Calculations on the reaction ZrCp2Cl2* → ZrCp2Cl* + Cl* on Al-terminated D023-ZrAl3(110) with rev-vdW-DF2 (remark: the barrier may be too low, as DFT didn't follow the whole path) yield a length of the breaking Zr-Cl bond in the transition state of 3.39 Å, a magnitude of the imaginary vibrational wavenumber at the saddle point, slab kept rigid of 69 cm-1, a net atomic Bader charges summed over the adsorbate in the transition state of -0.75 e and a zero-point energy correction to the forward activation energy of 0.00 eV. With rev-vdW-DF2, we obtain for the reaction ZrCp2Cl2* + H* → ZrCp2Cl* + HCl* on Si-terminated ZrSi2(021) (axes c < a < b) (remark: a lower path, on which other bonds change too, may exist; the barrier may be far too high, as the path may not begin at the reactant's lowest pose) a length of the breaking Zr-Cl bond in the transition state of 3.41 Å, a Cl-H bond length in the transition state (forming bond) of 1.47 Å, a magnitude of the imaginary vibrational wavenumber at the saddle point, slab kept rigid of 108 cm-1, a net atomic Bader charges summed over the adsorbate in the transition state of 0.10 e and a zero-point energy correction to the forward activation energy of -0.09 eV.